Computed values

CuGaSiO₄ [#24], Fᵢ× defect, 28-atom supercell, elemental reference states by DFT-LDA (remark: doubtful: it includes the strain energy of another functional's geometry) → formation energy -2.59 eV
K₆MnTe₄ [#186], V_Te× defect (8-fold site), 44-atom supercell, elemental reference states by HSE (remark: doubtful: it includes the strain energy of another functional's geometry) → formation energy 4.11 eV
Ag₅Al [#123], V_Al× defect, Ag-rich limit, 24-atom supercell by PET-OMat-S (machine-learned potential) → formation energy 0.41 eV
K₃TaNb₂O₉ [#6], V_O× defect (site 7 of 9), 30-atom supercell, elemental reference states by DFT-LDA (remark: doubtful: it includes the strain energy of another functional's geometry) → formation energy 5.53 eV
ordered Zr₀.₇₅Ti₀.₂₅O₂ [#121], V_Zr× defect (8-fold site), 24-atom supercell, elemental reference states by SevenNet-0 (machine-learned potential) → formation energy 15.60 eV
BaPd₄B [#62], V_B× defect, 24-atom supercell, elemental reference states by GGA-PBEsol → formation energy 1.58 eV
Hf₂Zn₃In [#69], V_Zn× defect (next to 6 Hf, 1 In and 4 Zn), 36-atom supercell, elemental reference states by r²SCAN → formation energy 1.83 eV
Y2ZnAl [P4/mmm], neutral Y-on-Al antisite, 32-atom cell, from the pure elements by r2SCAN+SOC (remark: doubtful: it includes the strain energy of another functional's geometry) → formation energy 2.02 eV
Ti₂MoNi₉ [#123], V_Ni× defect (site 1 of 4), 48-atom supercell, elemental reference states by r²SCAN → formation energy 1.46 eV
CuSO₄ [#62], V_Cu× defect, 48-atom supercell, elemental reference states by GGA-PBEsol (remark: not the ground state; doubtful) → formation energy 2.48 eV
Sc₂Mn₃Al [#166], Mn_Al× defect, 24-atom supercell, elemental reference states by r2SCAN+rVV10 (remark: doubtful) → formation energy 0.10 eV
Hf2V3Rh [R-3m], neutral V vacancy, 24-atom cell, from the pure elements by r²SCAN → formation energy 2.98 eV
AuSn5Sb4 [I4/mmm], neutral Sn-on-Sb antisite (site 1 of 2), 30-atom cell, from the pure elements by GGA-PBEsol → formation energy 0.03 eV
ScNiAl [#157], V_Sc× defect, 27-atom supercell, elemental reference states by r2SCAN+rVV10 → formation energy 3.45 eV
MgGa2Al2 [I4/mmm], neutral Mg vacancy, 45-atom cell, from the pure elements by PET-OMat-S (machine-learned potential) → formation energy 0.43 eV
Mg₂Pt₉Sn [#123], V_Pt× defect (site 3 of 4), 24-atom supercell, elemental reference states by SCAN (remark: doubtful: it includes the strain energy of another functional's geometry) → formation energy 2.39 eV
HfZr2TaSe8 [P2/m], neutral Se vacancy (site 2 of 4), 24-atom cell, from the pure elements by PET-MAD-S 1.6 (machine-learned potential) (remark: doubtful: it includes the strain energy of another functional's geometry) → formation energy 3.68 eV
ordered RuCl₂.₅I₀.₅ [#38], Xeᵢ× defect, 32-atom supercell, elemental reference states by r²SCAN (remark: doubtful: it includes the strain energy of another functional's geometry) → formation energy 3.02 eV
Sb₃AsS₆, As_Sb× defect (3-fold site) in a sheet, 40-atom supercell, elemental reference states by GGA-PBEsol → formation energy 0.29 eV
HfTa2Nb3C6 [P3m1], neutral Ta vacancy (site 2 of 2), 48-atom cell, from the pure elements by TM (remark: doubtful: it includes the strain energy of another functional's geometry) → formation energy 5.09 eV
Mg3Cd3Zn2Se8 [P-4], neutral Se vacancy (next to 2 Cd, 1 Mg and 1 Zn), 32-atom cell, from the pure elements by GGA-PBEsol → formation energy 2.74 eV
PtAuBi₂ [#166], V_Au× defect, 28-atom supercell, elemental reference states by AM05 (remark: doubtful: it includes the strain energy of another functional's geometry) → formation energy -0.25 eV
GdZnAsO [#129], Zn_As× defect, 32-atom supercell, elemental reference states by SevenNet-0 (machine-learned potential) → formation energy 1.43 eV
NbMo₇ [#166], Bᵢ× defect, Nb-rich limit, 32-atom supercell by r2SCAN+D3(BJ)-ATM → formation energy 1.67 eV
ordered In₀.₇₅Ga₀.₂₅Se₀.₅S₀.₅ [#8], V_In× defect (next to 1 Ga, 1 S and 2 Se), 24-atom supercell, elemental reference states by SevenNet-l3i5+D3(BJ) (machine-learned potential) → formation energy 2.16 eV
NbPt₆In [#123], Cᵢ× defect, 32-atom supercell, elemental reference states by r2SCAN+SOC (remark: doubtful: it includes the strain energy of another functional's geometry) → formation energy 4.17 eV
Li₃CuCl₄ [#160], V_Cu× defect, 32-atom supercell, elemental reference states by WC (remark: doubtful: it includes the strain energy of another functional's geometry) → formation energy -0.12 eV
RuRh₂Ga₃ [#123], Ru_Rh× defect, 24-atom supercell, elemental reference states by r2SCAN+rVV10 → formation energy 0.76 eV
AuAgIn [I4mm], neutral Ag vacancy, 27-atom cell, from the pure elements by r2SCAN+D3(BJ) → formation energy 0.23 eV
Nb₅C₄N [#166], V_C× defect (site 2 of 2), 40-atom supercell, elemental reference states by r2SCAN+rVV10 → formation energy 0.56 eV
ordered ZnS₀.₆₂₅Se₀.₁₂₅Te₀.₂₅ [#156], S_Te× defect (site 1 of 2), 64-atom supercell, elemental reference states by r²SCAN → formation energy -1.20 eV
InGa₅TeSe₅, In_Ga× defect (site 1 of 5) in a sheet, 36-atom supercell, elemental reference states by SOGGA (remark: doubtful: it includes the strain energy of another functional's geometry) → formation energy 0.27 eV